| crystal | space group | system | functional | remark | result |
|---|---|---|---|---|---|
| gaseous ScCl2(NHMe) | - | name: dichloro(methylamido)scandium | binary-encounter-Bethe (BEB) theory on G0W0 levels//ωB97X-D3(BJ) | not checked against measurements | peak total electron-impact ionization cross section 16.2 Å²; electron energy at the peak of the ionization cross section 71 eV |
| hexagonal Ta5N6 | #193 | diffusion of interstitial gold | RPBE on r2SCAN geometries | not checked against measurements; may be a little too low, as the path may rely on the cell's periodic images | migration barrier (within the (001) plane) 3.38 eV; upper bound on the migration barrier (in all three dimensions) 5.89 eV; solution energy at the highest saddle (against bulk Au) 9.35 eV |
| tetragonal ZrSiO4 | #141 | calcium dopant on a zirconium site (CaZr), best-case growth conditions for incorporation, μ_Ca = -5.95 eV and μ_Zr = -9.04 eV with the elemental standard states as zero | r2SCAN with HSE06 band edges | not checked against measurements | formation energy with Fermi level at valence band top (charge 0) 5.24 eV; formation energy with Fermi level at valence band top (charge -2) 6.94 eV; formation energy with Fermi level in mid gap 0.49 eV |
| α-cristobalite SiO2(101) surface with 4.9 single silanol groups per nm² | - | band of the wag of CH2 bonded to C and N (2 modes per cell) at the reacting site after the step O-H* + SiMe3(NC4H8) → O-SiMe2(NC4H8)* + CH4, 1.6 nm² supercell | PBEsol | not checked against measurements; the product may have lower forms; rough, from few k-points | infrared intensity (per cell, summed over both in-plane directions) 11 km/mol |
| Cl-doped InP (F-43m, 6.1×10²⁰ cm⁻³, 3.12% of P sites substituted) | - | periodic array of neutral dopants, at the undoped r2SCAN+rVV10 lattice, site symmetry m, no spin-orbit coupling | r2SCAN | not checked against measurements; the host is distorted throughout the cell | shift of the valence band edge on doping (aligned at the host's cores) -0.032 eV; spectral weight kept by the valence band edge 83 %; share of the valence band edge on Cl 1.3 %; shift of the conduction band edge on doping (aligned at the host's cores) 0.106 eV; spectral weight kept by the conduction band edge 75 %; share of the conduction band edge on Cl 0.2 % |
| Ru substituting for Si at the tetragonal WSi2(110)/Ti-terminated TiN(111) coincidence interface | - | solute coverage 1 atom per 0.71 nm², 4:9 coincidence cell, 0.2° rotation, TiN strained 1.2% and 0.4% | RPBE | not checked against measurements; an idealized interface, with no sites tried inside the TiN | segregation energy from a substitutional site in bulk WSi2 (negative if bound) (most stable site) -2.23 eV |
| polar orthorhombic HfO2 | #29 | magnesium–scandium complex (MgHf–ScHf), charge 0, spin 1/2, about C1 symmetry, nucleus: O with 2 Hf at 2.05 to 2.07 Å and 1 Sc at 2.16 Å, 2.67 Å from the atom with the most spin | PBEsol on HSE06 geometries | a lower, rearranged state exists; the electron may be partly the host's own | isotropic ¹⁷O hyperfine coupling a -5.30 MHz; axial ¹⁷O hyperfine coupling b (A∥ = a + 2b) -13.3 MHz; quadrupole coupling eQVzz/h of ¹⁷O 0.94 MHz; net spin on the atom (in its Voronoi cell) 0.085 electrons |
| cubic ordered AlSb0.125As0.875 | #216 | titanium interstitial defect (Ti_i), alloy with an ordered atomic arrangement | DD-RSH-CAM | a lower state may be missing; this method missed its lab check on levels | emission width at 300 K (electron capture at charge +2) 0.22 eV |
| the reaction Hf(N(CH3)2)2CpN* → Hf(N(CH3)2)CpN* + N(CH3)2* on Hf/N-terminated HfN(100) | - | - | r2SCAN+rVV10//rev-vdW-DF2 | the same calculation in rev-vdW-DF2 missed its lab check | activation barrier from the adsorbed reactant 0.36 eV |
| SiH3SiH2 adsorbed on Rh(211) precovered with 1.7 acac per nm² | - | 1.78 nm² cell, acac: acetylacetonate | optB88-vdW//rev-vdW-DF2 | the same calculation in rev-vdW-DF2 missed its lab check on clean surfaces; an adsorbed state may be short-lived; the clean surface was searched harder than the layer; the clean surface's cell may differ in width | change in adsorption energy from the clean surface (positive if weaker) 0.87 eV |
| Ga2O3 | C2/m | cleavage through a sheet of interstitial H in the (100) plane, β-gallia-type structure, axes b < c < a, β = 104°, 5.64 H per nm² or 1 per primitive cell of the plane, neutral cell, cut between atomic planes 1.83 Å apart, with O outermost on both sides | r2SCAN | on a k-mesh that may miss the band edges | theoretical band gap (at a rigid opening of 0.25 Å) 0.00 eV; theoretical band gap (at a rigid opening of 0.34 Å) 0.00 eV; theoretical band gap (at a rigid opening of 0.45 Å) 0.00 eV; theoretical band gap (at a rigid opening of 0.65 Å) 0.00 eV; theoretical band gap (at a rigid opening of 0.9 Å) 0.00 eV; theoretical band gap (at a rigid opening of 1.4 Å) 0.00 eV |
| acid hydrolysis of the Si–O bond in the SiO2 cluster model Si(OH)F2-OSiH3 by aqueous H3O⁺ | - | extra explicit waters: 6, etchant: 1 M, mechanism: associative | ωB97M-V/C-PCM//B3LYP-D4 | this method missed its lab check; probably too high, as the hydronium must stay beside the bond | Gibbs energy of the third intermediate relative to the separated reactants (adduct, 25 °C) 66.7 kJ/mol; Gibbs energy of the product complex relative to the separated reactants (25 °C) 46.0 kJ/mol |